{"compound": "Nb5Ir4Pd", "space_group": "P4/mmm", "method": "DFT-PBEsol", "E_form [eV atom⁻¹]": -0.5}